Simulation summary

With r2SCAN meta-GGA, we obtain for PtPd2Tl [P4/mmm] an elastic Debye temperature of 211.9 K.
With rev-vdW-DF2, we obtain for NbW3Se6Te2 [P-6m2, #187] (remark: doubtful: the average over energy may be far from the value at the Fermi level itself, and can even change the other way) a density of states within about 0.4 eV of the Fermi level of 0.262 states/eV per atom.